At the GGA-PBEsol level, Ir2PtCuAl8 (C222) (-1.2% uniaxial strain along [001]) shows a computed VBM–CBM gap of 0.00 eV. According to PET-OMat-S (machine-learned potential), Ag₄Zr₃Ge₂ (P6̄2m) has a minimum optical phonon frequency ω_min at the Γ point (imaginary modes negative) of 77.17 1/cm. According to MACE-MPA-0 (machine-learned potential), AlGaCu₂O₄ (P3̄m1) (+2% isotropic strain within the (0001) plane) (remark: without LO-TO splitting) has a highest optical phonon frequency at Γ of 714 1/cm. At the optB88-vdW level, ReMoS₄ (P6̄m2) (external pressure of 8 GPa) shows an average DOS within approximately ±0.2 eV of the Fermi level of 0.447 states/eV per atom. At the GFN1-xTB (tight binding) level, Al₂Ga₆SbAs₇ (P3m1) (remark: without LO-TO splitting) shows a highest optical phonon frequency at Γ of 336 1/cm. At the SevenNet-0+D3(BJ) (machine-learned potential) level, CSiO₄ (F4̄3m) (remark: without LO-TO splitting) shows a highest optical phonon frequency at Γ of 1289 1/cm. According to PET-OMat-S (machine-learned potential), Sn₅S₃Te₂ (I4/mmm) has a heat of formation of -0.33 eV/atom. According to GGA-PBE, AlNbO4 (Imm2) has a cell parameter a of 3.821 Å, a b lattice parameter of 6.030 Å, a c of 8.858 Å, a calculated density of 2.992 g/cm3, a mean nearest-neighbour distance of 1.839 Å and a distance from aluminum to the closest atom in its first coordination shell of 1.794 Å. According to GGA-PBE, zinc-blende InSb (F4̄3m) (+1% isotropic strain within the (001) plane) has an energy relative to the unstrained structure of 1.123 meV atom⁻¹ and an average in-plane stress (tensile positive) of 0.503 GPa. At the r2SCAN meta-GGA level, an atomically thin sheet of LuTe₃ (remark: doubtful) shows a work function φ of 5.35 eV. At the SevenNet-0 (machine-learned potential) level, Al₂BiLaO₆ (I4̄2m) (uniaxial strain ∥ [001]: -0.5%) shows an energy relative to the unstrained structure of 0.175 meV atom⁻¹ and a longitudinal stress in uniaxial tension (+) or compression (−) of -1.032 GPa. According to HSE03, AlY₂ScO₆ (R3) (in the ScIn₂AlO₆ lattice) has a computed lowest direct band-gap energy E_dir of 6.229 eV.